DFT results

Within r2SCAN meta-GGA, Heusler Ru2TiSn (space group Fm-3m) is found to have a volume of 15.3 Å^3/atom.